HfZrTaS₆, sheet by DFT (LDA) => electron work function 5.47 eV
MgMnSi (space group P4/nmm), (100) surface, 3.8 Å film by DFT-PBEsol => surface energy σ 1.71 J/m2
Cu₃NbS₃Se (space group R3m, No. 160) by DD-PBE0 => theoretical widest DOS gap near the Fermi level EF 2.579 eV, theoretical E_gap (HOMO-LUMO) 2.579 eV
ZrNb₂MoS₈ (space group Pmm2, No. 25) by rVV10 => heat of formation -1.16 eV/atom
RbAuTe (112̄0) surface (space group P6₃/mmc, No. 194), thickness t = 9.4 Å by DFT-PBEsol => theoretical band gap Eg 1.52 eV
Sr₂Cu₃Ga₄Ge (space group P4̄m2, No. 115) by SCAN+rVV10 => heat of formation -0.39 eV/atom
Cd₂SnGeAs₄ (space group P4̄2m, No. 111) by WC (remark: doubtful: it includes the strain energy of another functional's geometry) => CdGeAs₂–CdSnAs₂ mixing energy (P4̄m2 endmembers as reference) 2.169 meV/atom
Sc3S2 (space group R-3m) by HISS => average DOS within approximately ±0.2 eV of the Fermi level 0.545 states/eV per atom
L10 AuCu (space group P4/mmm, No. 123), substitutional scandium impurity at the copper site (Sc_Cu), substitution level 1/16 by r2SCAN+SOC (remark: doubtful: it includes the strain energy of another functional's geometry) => substitution energy E_sub -1.65 eV
orthorhombic CaZrO3 (space group Pnma), Ta substituting for Ca, 1 in 8 by DFT-PBEsol => substitution energy E_sub 5.63 eV
LaRh₂P₂ (space group P4/nmm, No. 129) by DFT-HSE06 (remark: doubtful: it includes the strain energy of another functional's geometry) => heat of formation -1.36 eV/atom
InGaSeTe (space group P3m1, No. 156), sheet, 1 ML by r2SCAN+D3(BJ)-ATM => heat of formation -0.42 eV/atom
Ga₄SeS₃ (space group Cm, No. 8) by HSE06+D3(BJ) => heat of formation -0.80 eV/atom
MnFe₂PtCo₂ (space group P2/m, No. 10) by rMS-RPBEl => average DOS within approximately ±0.4 eV of the Fermi level 0.619 states/eV per atom, spin polarization near EF -49.19 %, largest atomic spin magnetic moment 3.706 μ_B
Ti₁₃Co₂ (space group P1̄, No. 2), neutral titanium vacancy (V_Ti) (site 2 of 7), in the titanium-rich limit, using a cell of 30 atoms by BEEF-vdW (remark: doubtful: it includes the strain energy of another functional's geometry) => formation energy 1.04 eV
CsAuTe, (001) film, ca. 14 Å thick, outermost cesium exchanged for potassium by DFT-r2SCAN => valence band maximum below the vacuum level 4.11 eV